compound, symmetry, case, method, result
NaBa2Fe2N3, "C2/c, monoclinic", -, PBEsol+DMFT, largest persistent d-electron local moment in the paramagnet 2.583 μ_B; largest unscreened (instantaneous) d-shell local moment 2.853 μ_B
MgV2O4, "Fd-3m, cubic", on the lattice of MgCo2O4, PBEsol+DMFT, largest persistent d-electron local moment in the paramagnet 1.656 μ_B; largest unscreened (instantaneous) d-shell local moment 2.056 μ_B; quasiparticle mass enhancement 6.582
VMoS2Se2, "R3m, rhombohedral", -1.6% biaxial strain in the (0001) plane, PBEsol+DMFT, largest persistent d-electron local moment in the paramagnet 0.485 μ_B; largest unscreened (instantaneous) d-shell local moment 1.835 μ_B; quasiparticle mass enhancement 1.457
Fe2In3, "P-3m1, trigonal", -, PBEsol+DMFT, largest persistent d-electron local moment in the paramagnet 1.748 μ_B; largest unscreened (instantaneous) d-shell local moment 2.267 μ_B; quasiparticle mass enhancement 4.492
Co2Fe4Ni3, "C2/m, monoclinic", -, PBEsol+DMFT, largest persistent d-electron local moment in the paramagnet 1.750 μ_B; largest unscreened (instantaneous) d-shell local moment 2.357 μ_B
MnCu5Al, "P4/mmm, tetragonal", on the lattice of MnAu5Al, PBEsol+DMFT, largest persistent d-electron local moment in the paramagnet 3.811 μ_B; largest unscreened (instantaneous) d-shell local moment 3.889 μ_B
PbMn2F6, "P-31m, trigonal", -, PBEsol+DMFT, largest persistent d-electron local moment in the paramagnet 4.914 μ_B; largest unscreened (instantaneous) d-shell local moment 4.923 μ_B
VMnIrCo, "Pmmm, orthorhombic", -, PBEsol+DMFT, largest persistent d-electron local moment in the paramagnet 1.344 μ_B; largest unscreened (instantaneous) d-shell local moment 2.386 μ_B; quasiparticle mass enhancement 2.211